Calculated properties

At the GGA-PBEsol level, PdSe (palladium monoselenide) [P4_2/mmc] shows a K0 of 90 GPa.